Task: estimate the DFT (r2SCAN) result for tetragonal HfTiIn (P4/nmm).
Answer: lowest zone-centre optic mode frequency (negative when imaginary) 72.36 cm⁻¹

Task: estimate the PET-OMat-S (machine-learned potential) result for Co2AlSi2 (P-3m1) (+3% biaxial strain in the (0001) plane).
Answer: lowest zone-centre optic mode frequency (negative when imaginary) 174.1 cm⁻¹

Task: estimate the hybrid DFT (HSE06) result for orthorhombic Y2IrSi (Amm2) ([001] axis strained by +2%, remaining dimensions unchanged).
Answer: lowest zone-centre optic mode frequency (negative when imaginary) 89.90 cm⁻¹

Task: estimate the DFT (LDA) result for tetragonal InAl2P2Sb (I-4m2).
Answer: lowest zone-centre optic mode frequency (negative when imaginary) 69.80 cm⁻¹